Calculated properties

Q: What does MACE-MPA-0 (machine-learned potential) give for Sr2Pd3In (R-3m)?
A: The formation energy is -0.65 eV/atom.

Q: What does r2SCAN+SOC give for rhombohedral Ca$_4$N$_2$BrI (R$\bar{3}$m, no. 166)?
A: The hole mass (harmonic mean over directions) is 0.579 m_e.